Calculations on Co$_2$Al$_5$ [#166] with BEEF-vdW yield a computed bandgap energy of 0.00 eV.

With HSE06, we obtain for Ti$_3$MoC$_4$(100) [#139] (6.4 Å film) a computed bandgap energy of 0.00 eV.

Calculations on Ba$_3$SbClBr$_2$ [#123] with LDA yield a computed bandgap energy of 0.85 eV.

Calculations on a (100)-cut slab of Pt$_5$Ag$_6$ (about 9 Å thick ({211} on the underlying cubic axes)) with HSE03 yield a computed bandgap energy of 0.00 eV.